First-principles data

| compound | symmetry | case | functional | remark | step dipole moment per repeat unit (positive when it reduces the work function) [D] |
|---|---|---|---|---|---|
| cobalt disilicide | - | non-close-packed step running along [11-2] on the (111) surface, fluorite structure, unreconstructed, terraces terminated by a complete Si-Co-Si trilayer, single-layer step, from vicinal (375) with terrace width 9.4 Å, third most stable edge termination in PBEsol at mid-range chemical potentials, lowest-coordinated atom 4-fold Co, Si deficit of 1 per period relative to bulk plus terraces | LDA on rescaled PBEsol geometries | such dipoles came out smaller than the few measured ones | 0.667 |
| cubic nickel monoaluminide | Pm-3m, No. 221 | step running parallel to [011] on Al-terminated (100) terraces, from the stepped (5 -1 1) surface with 10.1 Å wide terraces, unreconstructed steps one layer high, edge termination most favoured by PBEsol at the middle of the chemical potential range, with 7-coordinate Al as its most undercoordinated atom, 1 Al missing per step period compared with the crystal and its terraces | RPBE on rescaled PBEsol geometries | such dipoles came out smaller than the few measured ones | -0.171 |
| cubic molybdenum | Im-3m, No. 229 | step running along the [-111] direction on the (211) facet, no reconstruction, monolayer-high, from the (734) vicinal surface with 15.5 Å wide terraces | DFT (PBEsol) | such dipoles came out smaller than the few measured ones | -0.044 |
| cubic titanium(III) nitride | Fm-3m, No. 225 | densely packed B-step with triangular microfacets on the N termination of the (111) surface, vicinal (221), terrace width = 8.6 Å, step height = 1 layer, unreconstructed, minimum-energy edge termination (PBEsol, midpoint μ), CN_min = 3 (N), N deficit vs bulk + terraces = 0.67 atoms/period | r2SCAN+rVV10 on rescaled PBEsol geometries | such dipoles came out smaller than the few measured ones | 1.645 |
| hexagonal cobalt metal | P63/mmc, No. 194 | non-close-packed step running along [1-100] on the (0001) surface, unreconstructed monolayer-high steps modeled by a (11-28) vicinal slab with 4.9 Å terraces, mean value for the two steps that alternate | LDA on rescaled PBEsol geometries | such dipoles came out smaller than the few measured ones | 0.340 |
| cubic copper | Fm-3m, No. 225 | step running along the [011] direction on the (100) facet, no reconstruction, monolayer-high, from the (11 -1 1) vicinal surface with 13.9 Å wide terraces | RPBE on rescaled PBEsol geometries | such dipoles came out smaller than the few measured ones | 0.032 |
| cubic iridium | Fm-3m, No. 225 | step running along the [010] direction on the (100) facet, no reconstruction, monolayer-high, from the (701) vicinal surface with 13.4 Å wide terraces | r2SCAN+rVV10 on rescaled PBEsol geometries | such dipoles came out smaller than the few measured ones | 0.298 |
| cubic elemental rhodium | Fm-3m, No. 225 | step running along the [010] direction on the (100) facet, no reconstruction, monolayer-high, from the (501) vicinal surface with 9.4 Å wide terraces | RPBE on rescaled PBEsol geometries | such dipoles came out smaller than the few measured ones | 0.215 |